DFT results

* Li2InBi [Fm-3m]: r2SCAN+rVV10 bulk modulus 35 GPa
* ordered AlSb0.5P0.5 [I-42d]: DFT (r2SCAN) density 3.49 g/cm³, energy above competing phases 39 meV/atom, cohesive energy 3.75 eV/atom
* Ba2Mg2Al15 [R-3m]: r2SCAN+rVV10 volume 19.9 Å³/atom
* Er4Sb3 [I-43d]: r2SCAN+rVV10 energy of the cheapest swap of two unlike atoms 4.98 eV